First-principles data

r2SCAN meta-GGA predicts that tetragonal Pd2 Y1 Zn9 in I4₁/amd has a ⟨V_Bader⟩(Y) of 16.9 Å³, a ⟨V_Bader⟩(Pd) of 18.7 Å³ and a ⟨V_Bader⟩(Zn) of 14.6 Å³.

r2SCAN meta-GGA predicts that orthorhombic Al4 Au2 Ba1 in Pnma has a ⟨V_Bader⟩(Ba) of 26.6 Å³, a ⟨V_Bader⟩(Au) of 35.7 Å³ and a ⟨V_Bader⟩(Al) of 12.1 Å³.

r2SCAN meta-GGA gives W4Cr in I4/m a ⟨V_Bader⟩(W) of 16.1 Å³ and a ⟨V_Bader⟩(Cr) of 11.1 Å³.

r²SCAN+rVV10 gives monoclinic Ge1 Sc1 Te3 in P2₁/m a ⟨V_Bader⟩(Sc) of 11.8 Å³, a ⟨V_Bader⟩(Ge) of 19.2 Å³ and a ⟨V_Bader⟩(Te) of 38.3 Å³.

r2SCAN meta-GGA predicts that cubic Ag1 Mn2 Se4 in Fd3̄m has a ⟨V_Bader⟩(Ag) of 22.8 Å³, a ⟨V_Bader⟩(Mn) of 11.1 Å³ and a ⟨V_Bader⟩(Se) of 27.6 Å³.

r²SCAN+rVV10 predicts that triclinic Cu3 I1 Se1 in P1 has a ⟨V_Bader⟩(Cu) of 13.2 Å³, a ⟨V_Bader⟩(Se) of 24.9 Å³ and a ⟨V_Bader⟩(I) of 37.8 Å³.

r2SCAN meta-GGA gives tetragonal Hg1 Li1 P1 S4 in I4̄ a ⟨V_Bader⟩(Li) of 3.7 Å³, a ⟨V_Bader⟩(Hg) of 24.5 Å³, a ⟨V_Bader⟩(P) of 10.3 Å³ and a ⟨V_Bader⟩(S) of 31.3 Å³.

r2SCAN meta-GGA predicts that cubic Au1 La1 Mg1 Zn1 in F4̄3m has a ⟨V_Bader⟩(La) of 22.0 Å³, a ⟨V_Bader⟩(Mg) of 8.0 Å³, a ⟨V_Bader⟩(Au) of 34.1 Å³ and a ⟨V_Bader⟩(Zn) of 25.9 Å³.

r²SCAN+rVV10 gives monoclinic C₁₈H₁₀Br₂N₂O₄ in P2₁/c a ⟨V_Bader⟩(C) of 9.5 Å³, a ⟨V_Bader⟩(H) of 5.6 Å³, a ⟨V_Bader⟩(O) of 17.9 Å³, a ⟨V_Bader⟩(N) of 12.7 Å³ and a ⟨V_Bader⟩(Br) of 37.1 Å³.

r²SCAN+U gives monoclinic Cu3 Li2 O14 Se4 in C2/c a ⟨V_Bader⟩(Li) of 3.3 Å³, a ⟨V_Bader⟩(Cu) of 10.0 Å³, a ⟨V_Bader⟩(Se) of 11.6 Å³ and a ⟨V_Bader⟩(O) of 15.0 Å³.

r2SCAN meta-GGA gives monoclinic Ca4 Ga1 Mg1 in C2/c a ⟨V_Bader⟩(Ca) of 21.0 Å³, a ⟨V_Bader⟩(Mg) of 72.5 Å³ and a ⟨V_Bader⟩(Ga) of 48.2 Å³.

r2SCAN meta-GGA predicts that monoclinic Bi1 O4 Ru1 in P2₁/c has a ⟨V_Bader⟩(Bi) of 16.8 Å³, a ⟨V_Bader⟩(Ru) of 10.1 Å³ and a ⟨V_Bader⟩(O) of 12.2 Å³.